DFT results

crystal, symmetry, case, theory, remark, result
zinc-blende GaP, F-43m, "O on P's site, charge -1", GGA-PBEsol, "from a small supercell, whose images affect the defect strongly", distance from O to Ga (the 4 nearest Ga) 2.11 Å; stretching force constant between O and Ga (the 4 nearest Ga) 2.4 eV/Å²
ZnInGaO4, R3m, "ordered model, (1 Ga + 3 In)-coordinated O site", HSE, -, distance from O to Ga (the nearest Ga) 1.96 Å; stretching force constant between O and Ga (the nearest Ga) 4.9 eV/Å²; distance from O to In (the 3 nearest In) 2.19 Å; stretching force constant between O and In (the 3 nearest In) 4.0 eV/Å²
gallium(III) arsenide, -, "oxygen on the arsenic site, q = +1", HSE, -, distance from O to Ga (the 3 nearest Ga) 2.02 Å; stretching force constant between O and Ga (the 3 nearest Ga) 3.5 eV/Å²; distance from O to Ga (the 4th nearest Ga) 3.47 Å; stretching force constant between O and Ga (the 4th nearest Ga) -0.6 eV/Å²